With r2SCAN, we obtain for the sodium palladium iridium oxide Na4Pd3IrO8 (No. 12) a plasma energy ħω_p of 0.25 eV, a Fermi velocity v_F (rms) of 0.79 ×10⁵ m/s, a product of resistivity and mean free path of 705 ×10⁻¹⁶ Ω m², a plasma frequency along the direction where it is lowest of 0.12 eV, a max. plasma freq. of 0.35 eV and a best-axis ρλ of 386 ×10⁻¹⁶ Ω m². Calculations on the Ca-Ir-Zn-Al compound Ca2Ir2ZnAl (No. 72) with r2SCAN yield a plasma energy ħω_p of 3.37 eV, a Fermi velocity v_F (rms) of 5.63 ×10⁵ m/s, a product of resistivity and mean free path of 27.6 ×10⁻¹⁶ Ω m², a plasma frequency along the direction where it is lowest of 2.05 eV, a max. plasma freq. of 3.89 eV and a best-axis ρλ of 21.4 ×10⁻¹⁶ Ω m². Calculations on the Hf-Ru-Rh compound Hf4RuRh3 (No. 139) with r2SCAN yield a plasma energy ħω_p of 5.26 eV, a Fermi velocity v_F (rms) of 5.12 ×10⁵ m/s, a product of resistivity and mean free path of 9.60 ×10⁻¹⁶ Ω m², a plasma frequency along the direction where it is lowest of 5.13 eV, a max. plasma freq. of 5.51 eV and a best-axis ρλ of 9.31 ×10⁻¹⁶ Ω m². With r2SCAN, we obtain for Y2HfFe9 (R-3m) a plasma energy ħω_p of 2.90 eV, a Fermi velocity v_F (rms) of 2.82 ×10⁵ m/s, a product of resistivity and mean free path of 20.3 ×10⁻¹⁶ Ω m², a plasma frequency along the direction where it is lowest of 2.40 eV, a max. plasma freq. of 3.11 eV and a best-axis ρλ of 18.1 ×10⁻¹⁶ Ω m². Calculations on the titanium gold carbide Ti2AuC (No. 63) with r2SCAN yield a plasma energy ħω_p of 3.25 eV, a Fermi velocity v_F (rms) of 2.87 ×10⁵ m/s, a product of resistivity and mean free path of 14.9 ×10⁻¹⁶ Ω m², a plasma frequency along the direction where it is lowest of 2.36 eV, a max. plasma freq. of 3.87 eV and a best-axis ρλ of 11.7 ×10⁻¹⁶ Ω m². Calculations on the Sc-Ni-Sn compound Sc2NiSn (No. 11) with r2SCAN yield a plasma energy ħω_p of 1.83 eV, a Fermi velocity v_F (rms) of 2.67 ×10⁵ m/s, a product of resistivity and mean free path of 42.4 ×10⁻¹⁶ Ω m², a plasma frequency along the direction where it is lowest of 1.63 eV, a max. plasma freq. of 1.97 eV and a best-axis ρλ of 36.7 ×10⁻¹⁶ Ω m². Calculations on the hafnium niobium selenide HfNbSe4 (No. 10) with r2SCAN+rVV10 yield a plasma energy ħω_p of 3.25 eV, a Fermi velocity v_F (rms) of 5.02 ×10⁵ m/s, a product of resistivity and mean free path of 24.0 ×10⁻¹⁶ Ω m², a plasma frequency along the direction where it is lowest of 1.12 eV, a max. plasma freq. of 4.15 eV and a best-axis ρλ of 15.2 ×10⁻¹⁶ Ω m². Calculations on the Pd-Zn-Bi compound Pd2ZnBi (No. 123) with r2SCAN yield a plasma energy ħω_p of 5.94 eV, a Fermi velocity v_F (rms) of 8.22 ×10⁵ m/s, a product of resistivity and mean free path of 12.3 ×10⁻¹⁶ Ω m², a plasma frequency along the direction where it is lowest of 5.07 eV, a max. plasma freq. of 6.33 eV and a best-axis ρλ of 11.0 ×10⁻¹⁶ Ω m².